Calculated properties

At the r2SCAN+rVV10 level, Mg on Bi's site in rhombohedral Bi2Se3 (R-3m) shows a distance from the Mg atom to its nearest neighbour, Se (charge -1) of 2.71 Å and a displacement of the Mg atom from the lattice site (charge -1) of 0.10 Å.